[r2SCAN] CsCl-type TiRu, uniaxial [111] strain of -1.5%: near-Fermi-level density of states (DOS, window half-width ≈ 0.2 eV) = 0.233 states/eV per atom, average band velocity magnitude at E_F = 7.011 10⁵ m/s, strain energy per atom = 2.574 meV atom⁻¹, applied uniaxial stress (σ > 0 for tension) = -3.697 GPa
[vdW-DF2] Ru2NiAl3 (P4/mmm), +1.6% uniaxial deformation along [001], cell otherwise fixed: near-Fermi-level density of states (DOS, window half-width ≈ 0.2 eV) = 0.534 states/eV per atom
[r2SCAN] LiLaPd (P-62m): near-Fermi-level density of states (DOS, window half-width ≈ 0.2 eV) = 0.543 states/eV per atom
[LDA] Nb2V2Si3 (C2/m): near-Fermi-level density of states (DOS, window half-width ≈ 0.2 eV) = 0.667 states/eV per atom